* a-HfO2 with a surface OH coverage of 6.7 per nm², reaction Hf(NMe2)4 → HfC8H24N4(H)* (in which the surface's O-H bond parts, with what it took from the surface in brackets; Hf(NMe2)4 = tetrakis(dimethylamido)hafnium) at a full inhibitor layer of (3-aminopropyl)triethoxysilane (bound by APTES + H* → SiC7H18NO2* + C2H6O; 1.7 per nm²), 1.19 nm² surface unit cell: optB88-vdW//r2SCAN+rVV10 (remark: not checked against measurements; one patch of a glass that a learned potential made) reaction energy from the separated reactants to the adsorbed products -0.79 eV